## CaO6Pb2Pt in No. 65, [100] axis strained uniaxially by +4.5%
LDA results
E_strain: 13.80 meV/atom
σ (uniaxial, tension positive): 7.075 GPa

## L12 GeNi3 in No. 221, [111] axis strained uniaxially by +0.8%
PET-OMat-S (machine-learned potential) results
remark: without LO-TO splitting
highest Γ-point phonon frequency: 287 cm^-1

## Ag2Cu2LaLuZn6 in No. 44
PBEsol results
longitudinal wave velocity of the polycrystalline aggregate: 4.218 km s⁻¹
polycrystalline shear wave velocity: 2.183 km s⁻¹
Debye temperature Θ_D from the average sound velocity: 283.9 K

## Ga2PSb in R3m, +2.4% biaxial strain in the (0001) plane
MACE-MPA-0 (machine-learned potential) results
E_strain: 10.23 meV/atom
half-trace of the in-plane stress tensor (compression negative): 2.654 GPa